compound, case, method, remark, result
gas-phase protolytic ligand exchange between TiBr₄ and (CH₃)₃CNH₂ forming Ti((CH₃)₃CNH)Br₃ and HBr, -, ωB97X-D3(BJ), -, r(Ti–Br) of the reacting bond in the first reactant 2.30 Å; Mayer bond order of the first reactant's reacting titanium–bromine bond 1.24; Ti Hirshfeld charge (first reactant) 0.30 e; H–N interatomic distance for the bond undergoing reaction in the second reactant 1.02 Å; H–N Mayer bond order in the second reactant (reacting bond) 0.99
gaseous TiBr4, name: titanium tetrabromide, ωB97X-D3(BJ), -, titanium–bromine distance (centre to ligand) 2.299 Å; smallest ∠(Br–Ti–Br) 109 deg; widest Br–Ti–Br angle 110 deg
gaseous TiBr⁻, "triplet, anion of: titanium monobromide", ωB97X-D3(BJ), -, Ti–Br distance 2.535 Å
gaseous TiBr2⁻, "quartet, anion of: titanium dibromide", ωB97X-D3(BJ), a ground state's spin is unsure, titanium–bromine distance (centre to ligand) 2.531 Å; Br–Ti–Br angle 180 deg